First-principles data

Formula	Space group	Functional	Volume [A^3/atom]
Ti3WIr2	No. 123	PBEsol	15